* Mg-doped polar orthorhombic Hf0.5Zr0.5O2 (Pca2₁) with Mg on 3.12% of cation sites and charge-compensating vacancies on 1.56% of O sites, (001) film, -1% biaxial strain, one Zr16Hf15MgO63 SQS: r2SCAN+rVV10 effective coordination number of Mg 5.6, mean bond length of Mg 2.102 Å, effective coordination number of Hf 6.7, mean bond length of Hf 2.120 Å, effective coordination number of Zr 6.7, mean bond length of Zr 2.135 Å
* orthorhombic antipolar ZrO2 (space group No. 61, Pbca) containing magnesium on 3.12% of its cation sites and charge-balancing oxygen vacancies on 1.56% of its O sites, ε_xx = ε_yy = +1% referred to the polar phase's (111) plane, this phase's own lowest-energy orientation, one SQS realization, Zr31MgO63: r2SCAN+rVV10 effective coordination number of Mg 5.8, mean bond length of Mg 2.147 Å, effective coordination number of Zr 6.7, mean bond length of Zr 2.155 Å, effective coordination number of O 3.4, mean bond length of O 2.153 Å
* MgO:Be (rock salt, 2 Be_Mg in 16 f.u.), (001) thin film with -1% in-plane biaxial strain, single quasirandom configuration, P1 space group: r2SCAN+rVV10 (remark: not checked against measurements) effective coordination number of Mg 5.9, largest displacement of Mg from its ideal site 0.11 Å, largest displacement of O from its ideal site 0.19 Å